Simulation summary

Formula	Case	Theory	Remark	C 1s XPS peak position on a binding-energy scale zeroed at the adsorbate-free surface's vacuum level and calibrated with one measured line [eV]
α-cristobalite SiO2(101) with 4.9 single silanols per nm²	C atom (in C12H15Hf; bonded to H, 2 C and Hf; one of 8 alike) of the adsorbed product of the step O-Hf(MeCp)2(OMe)* → O-HfH(MeCp)2* + H2C=O (earlier: Hf(MeCp)2Me(OMe) binds at O-H and loses Me as CH4), coverage 0.61 per nm²	HSE06 ΔSCF on r²SCAN+rVV10 geometries	its lab check passed, but had no case like this; the product may have lower forms	290.29